At the LC-ωPBE-D3(BJ)/SMD//B3LYP-D4 level, the process Si(OH)3(CH3) + HF → SiF(OH)2(CH3) + H2O in the aqueous phase (undissociated species, c = 1 mol/L, pure H2O as implicit solvent only) (remark: checked against only a few measurements; the continuum hydrates HF too weakly) shows a Gibbs energy of reaction at 25 °C of -38.6 kJ/mol.
According to ωB97M-V/SMD//B3LYP-D4, the aqueous reaction H2O2 + Si(OH)2(GeH3)2 → H2O + Si(OH)2(GeH3)(OGeH3) (undissociated molecules at 1 mol/L in pure water, no explicit solvent) (remark: checked against only a few measurements) has a Gibbs energy of reaction at 25 °C of -470.1 kJ/mol and an electronic energy of reaction of -485.3 kJ/mol.